Simulation summary

1. corundum (aluminium oxide), Ge at the Al position, charge -2, spin 1/2, about C3 symmetry, nucleus: O with 3 Al at 1.78 to 1.86 Å, 2.73 Å from the atom with the most spin, mean of 3 alike: HSE06 hybrid DFT (remark: this charge is never the stable one) p contribution to the site's PAW-sphere spin magnetisation 0.020 electrons
2. tetragonal (P42/nmc) HfO2, stress-free: HSE06 hybrid DFT shortest axis of the pseudocubic unit cell 5.058 angstrom, b_pc (a_pc ≤ b_pc ≤ c_pc) 5.058 angstrom, pseudocubic long-axis length 5.187 angstrom
3. cubic diamond (carbon), Au at a substitutional site, 300 K, defect conc. 1E20/cm3, q = -1, 2 unpaired e⁻, relaxation-time approx., excl. free-carrier scattering: PBEsol (partly with r2SCAN force constants) + T-matrix and Boltzmann transport (remark: the same calculation in r2SCAN missed its lab check on dopants that give free carriers; leaves out scattering by the defect's spin or reorientation; rough, as its spin state depends on the k-points) phonon frequency at 50% cumulative lattice thermal conductivity 17 THz, cutoff phonon mean free path for 50% accumulation of κ_lat 62 nm
4. gas-phase dissociative ionization e⁻ + SnMe2(NMe2) → SnMe2⁺ + NMe2 + 2 e⁻: PBE0-D3(BJ)//ωB97X-D3(BJ) (remark: not checked against measurements) thermodynamic threshold energy at 0 K 9.13 eV